DFT results

near-interface Si vacancy in SiO₂/Si(111), 7.8 Å into the Si from interface 2, at a site bonded to 4 Si
functional: TASK
remark: one site in one model; shallow levels aren't counted; a nearby site is lower; a lower state of another sort isn't counted
stable charge state q for E_F = E_V (Si): 0.00 e
stable charge state at the Si CBM: -2 e